rev-vdW-DF2 run on reaction Ni(CH2CHCH2)Cp(g) + 8 HCOOH(g) → Ni(s) + 16 CO(g) + 13 H2(g) (remark: this method missed its lab check, putting depositions too far uphill) finished: reaction energy (electronic) = 18.48 eV, free energy of reaction, ΔGr, at 200 °C and a partial pressure of 1 bar for each gas = 2.01 eV, free energy of reaction, ΔGr, at 300 °C and a partial pressure of 1 bar for each gas = -0.73 eV, free energy of reaction, ΔGr, at 400 °C and a partial pressure of 1 bar for each gas = -3.49 eV
optB88-vdW//rev-vdW-DF2 run on reaction WO2Cl2(g) + 1/4 (CH3)3CNH2(g) → W(s) + CO2(g) + 2 HCl(g) + 1/4 NH3(g) (remark: this method missed its lab check, putting depositions too far uphill) finished: reaction energy (electronic) = 2.37 eV, free energy of reaction, ΔGr, at 200 °C and a partial pressure of 1 bar for each gas = 0.99 eV, free energy of reaction, ΔGr, at 300 °C and a partial pressure of 1 bar for each gas = 0.74 eV, free energy of reaction, ΔGr, at 400 °C and a partial pressure of 1 bar for each gas = 0.49 eV
r2SCAN+rVV10//rev-vdW-DF2 run on reaction Ru(chd)(CO)3(g) + O3(g) → Ru(s) + C6H6(g) + 3 CO2(g) + H2(g), chd: 1,3-cyclohexadiene (remark: this method missed its lab check, putting depositions too far uphill) finished: reaction energy (electronic) = -8.60 eV, free energy of reaction, ΔGr, at 200 °C and a partial pressure of 1 bar for each gas = -10.46 eV, free energy of reaction, ΔGr, at 300 °C and a partial pressure of 1 bar for each gas = -10.81 eV, free energy of reaction, ΔGr, at 400 °C and a partial pressure of 1 bar for each gas = -11.16 eV
optB88-vdW//rev-vdW-DF2 run on reaction Rh(acac)(cod)(g) + 22 HCOOH(g) → Rh(s) + 35 CO(g) + 41/2 H2(g) + 11 H2O(g), acac: acetylacetonate, cod: 1,5-cyclooctadiene (remark: this method missed its lab check, putting depositions too far uphill) finished: reaction energy (electronic) = 36.85 eV, free energy of reaction, ΔGr, at 200 °C and a partial pressure of 1 bar for each gas = 1.00 eV, free energy of reaction, ΔGr, at 300 °C and a partial pressure of 1 bar for each gas = -5.17 eV, free energy of reaction, ΔGr, at 400 °C and a partial pressure of 1 bar for each gas = -11.36 eV
rev-vdW-DF2 run on reaction Cu(hfac)2(g) + 2 Zn(C2H5)2(g) → Cu(s) + 2 Zn(C2H5)(hfac)(g) + C2H4(g) + C2H6(g), hfac: hexafluoroacetylacetonate (remark: this method missed its lab check, putting depositions too far uphill) finished: reaction energy (electronic) = -2.43 eV, free energy of reaction, ΔGr, at 200 °C and a partial pressure of 1 bar for each gas = -3.19 eV, free energy of reaction, ΔGr, at 300 °C and a partial pressure of 1 bar for each gas = -3.34 eV, free energy of reaction, ΔGr, at 400 °C and a partial pressure of 1 bar for each gas = -3.50 eV
r2SCAN+rVV10//rev-vdW-DF2 run on reaction Co(Me-amd)2(g) + Si2H6(g) → CoSi2(s) + 2 CH3CHNCH3(g) + 2 HCN(g) + 4 H2(g), Me-amd: N,N'-dimethylacetamidinate (remark: this method missed its lab check, putting depositions too far uphill) finished: reaction energy (electronic) = 1.40 eV, free energy of reaction, ΔGr, at 200 °C and a partial pressure of 1 bar for each gas = -2.77 eV, free energy of reaction, ΔGr, at 300 °C and a partial pressure of 1 bar for each gas = -3.52 eV, free energy of reaction, ΔGr, at 400 °C and a partial pressure of 1 bar for each gas = -4.26 eV